Computed values

PdSi64 [P-43m] / r2SCAN / net moment: 0.00 μB/atom
Cd3Au4Ta3 [P4/mmm] / PBEsol / net moment: 0.00 μB/atom
Be4GeSi [Cmmm] / SCAN / net moment: 0.00 μB/atom
FeSi2O5 [Cccm] / r2SCAN+U / net moment: 0.00 μB/atom